Simulation summary

hexagonal titanium silicocarbide (Ti3SiC2) (space group P63/mmc), gold dopant on a carbon site by r2SCAN meta-GGA -> q_Bader(Au) -1.09 e, Au magnetic moment 0 μB, relaxation volume ΔV_rel 14.2 Å3, shortest gold-titanium distance 2.45 Å, shortest gold-carbon distance 2.50 Å, shortest gold-silicon distance 3.08 Å
hexagonal osmium (Os) (space group P63/mmc), substitutional gold dopant by r2SCAN meta-GGA -> q_Bader(Au) -0.39 e, Au magnetic moment 0 μB, relaxation volume ΔV_rel 2.7 Å3, shortest gold-osmium distance 2.72 Å
Au atom dissolved interstitially in amorphous TaB2, initial guess: largest voids, structure relaxed, mean across sites by r2SCAN meta-GGA (remark: a learned potential made the glass) -> q_Bader(Au) at the lowest-barrier saddle point -0.78 e, volume of the Bader basin of Au at the easiest hop's saddle 18.3 Å3, m_Au at the transition state (TS) of the lowest-barrier hop 0 μB, nearest-neighbour distance of Au at the saddle point of the lowest-barrier hop 2.14 Å
trigonal diniobium nitride (Nb2N) (space group P-31m), gold hopping between interstitial positions by r2SCAN meta-GGA -> net atomic charge of Au from Bader analysis, lowest-energy state -1.51 e, magnetic moment of Au in the lowest-energy state 0 μB, relaxation volume Ω_rel of the lowest-energy state 22.7 Å3, closest Au-Nb contact in the lowest-energy structure 2.40 Å, closest Au-N contact in the lowest-energy structure 2.87 Å
Ti2CN (space group I41/amd), Au migration by the vacancy mechanism, an ordered alloy, on Ti's site, paired with a vacancy of Ti by r2SCAN meta-GGA -> QTAIM (Bader) net atomic charge of Au at the saddle point -0.49 e, magnetic moment of Au at the transition state 0 μB, relaxation volume at the saddle point 9.9 Å3, shortest Au-C interatomic distance at the saddle point 2.13 Å, shortest Au-N interatomic distance at the saddle point 2.52 Å, shortest Au-Ti interatomic distance at the saddle point 2.59 Å
additional Au atom in carbon-doped oxide (SiCOH) with one methyl per Si atom, net charge 0, mean of the cells by r2SCAN meta-GGA (remark: the glass is a bond-switching model) -> Au Bader charge, initial configuration of migration -0.45 e, net spin moment at the start of migration 1 μB, minimum Au–neighbour separation at the beginning of the migration path 2.12 Å, distortion energy of the amorphous matrix in the initial state of migration 4.14 eV
an extra Au atom in amorphous Ru46W28N26, relaxed from the largest voids, mean over sites by r2SCAN meta-GGA (remark: a learned potential made the glass) -> q_Bader(Au) at the lowest-barrier saddle point -0.42 e, volume of the Bader basin of Au at the easiest hop's saddle 19.2 Å3, m_Au at the transition state (TS) of the lowest-barrier hop 0 μB, nearest-neighbour distance of Au at the saddle point of the lowest-barrier hop 2.50 Å